Calculated properties

Mg2SnSiN4 (I-4), neutral Mg interstitial, 32-atom cell, from the pure elements / revPBE (remark: doubtful: it includes the strain energy of another functional's geometry) / formation energy: 5.57 eV
GeSi₉ (Cm, No. 8), Liᵢ⁰ defect, in the silicon-rich limit, using a cell of 30 atoms / SCAN (remark: doubtful: it includes the strain energy of another functional's geometry) / formation energy: 0.38 eV
LaScIr₄ (F4̄3m, No. 216), V_La⁰ defect, 24-atom supercell, referenced to the pure elements / DFT-PBEsol / formation energy: 3.30 eV
MoReS₂Te₂ (Imm2, No. 44), S_Mo⁰ defect, 24-atom supercell, referenced to the pure elements / DFT-r2SCAN / formation energy: 3.41 eV
Al4TeSeS2 (P3m1), neutral Al vacancy (site 1 of 4), 32-atom cell, from the pure elements / PBE+D3(BJ) / formation energy: 2.56 eV
Pb2ScTaO6 (Amm2), neutral Sc interstitial, 30-atom cell, from the pure elements / DFT-r2SCAN (remark: doubtful: it includes the strain energy of another functional's geometry) / formation energy: 0.79 eV
WMoSi₄ (Cmmm, No. 65), V_Si⁰ defect (next to 3 Mo, 5 Si and 2 W), 48-atom supercell, referenced to the pure elements / DFT-r2SCAN / formation energy: 2.76 eV
In₂GaAl₂P₅ (Cm, No. 8), V_P⁰ defect (next to 2 Al and 2 Ga), 30-atom supercell, referenced to the pure elements / vdW-DF-cx (remark: doubtful: it includes the strain energy of another functional's geometry) / formation energy: 3.73 eV
silicon, Hᵢ⁰ defect, 32-atom supercell, referenced to the pure elements / DFT-PBEsol / formation energy: 1.41 eV
GaAl₆As₅Sb₂ (Cm, No. 8), Cuᵢ⁰ defect, 42-atom supercell, referenced to the pure elements / DFT-PBEsol / formation energy: 1.42 eV
HfSnO₄ (I4₁md, No. 109), Hf_Sn⁰ defect, 24-atom supercell, referenced to the pure elements / DFT (LDA) (remark: doubtful: it includes the strain energy of another functional's geometry) / formation energy: -6.29 eV
2H-molybdenum ditelluride (P6₃/mmc, No. 194), Teᵢ⁰ defect, in the tellurium-rich limit, using a cell of 24 atoms / r2SCAN+rVV10 (remark: doubtful: the cells may differ in a second way, such as a distortion that only some of them made, so their differences needn't come from the stated change) / formation energy: 2.70 eV
LiTi₃Se₆ (P3̄m1, No. 164), V_Ti⁰ defect (site 1 of 2), 30-atom supercell, referenced to the pure elements / r2SCAN+rVV10 (remark: doubtful: it includes the strain energy of another functional's geometry) / formation energy: 4.83 eV
HgZnS₂ (P3m1, No. 156), Hg_Zn⁰ defect (site 2 of 3), 36-atom supercell, referenced to the pure elements / DFT-PBEsol (remark: doubtful: it includes the strain energy of another functional's geometry) / formation energy: 0.93 eV
BST50 (R3m, No. 160), V_Ti⁰ defect (site 2 of 2), 30-atom supercell, referenced to the pure elements / DFT-PBEsol / formation energy: 14.87 eV
GeSi₅N₈ (Pm, No. 6), Nᵢ⁰ defect, 28-atom supercell, referenced to the pure elements / MACE-MPA-0 (machine-learned potential) / formation energy: 4.60 eV
AgCuAl₂ (P2/m, No. 10), V_Ag⁰ defect, 32-atom supercell, referenced to the pure elements / MACE-MPA-0 (machine-learned potential) / formation energy: 0.50 eV
MgCdS₂ (R3̄m, No. 166), V_Mg⁰ defect, 28-atom supercell, referenced to the pure elements / DFT-r2SCAN / formation energy: 5.47 eV
Hf₂Si₂PI (P4mm, No. 99), Si_P⁰ defect, 24-atom supercell, referenced to the pure elements / PET-OMat-S (machine-learned potential) / formation energy: 1.45 eV
PbSiC₂ (P3m1, No. 156), V_Pb⁰ defect (site 2 of 3), 36-atom supercell, referenced to the pure elements / DFT-PBE (remark: doubtful: it includes the strain energy of another functional's geometry) / formation energy: 3.08 eV
HfNb₂TiSi₄ (R3m, No. 160), V_Nb⁰ defect (site 1 of 2), 32-atom supercell, referenced to the pure elements / vdW-DF-cx (remark: doubtful: it includes the strain energy of another functional's geometry) / formation energy: 1.97 eV
layered hexagonal aluminum nitride, V_Al⁰ defect, in the aluminum-rich limit, using a cell of 48 atoms / DFT-PBE / formation energy: 7.90 eV
NbWSe₄ (P6̄m2, No. 187), Se_W⁰ defect, -2.4% biaxial (0001) strain, 24-atom supercell, elemental reference states / PBE+D3(BJ) / formation energy: 4.71 eV
Cd₂Hg₃ZnTe₆ (P3m1, No. 156), Cd_Hg⁰ defect (site 2 of 3), 36-atom supercell, referenced to the pure elements / MACE-MPA-0 (machine-learned potential) / formation energy: -0.60 eV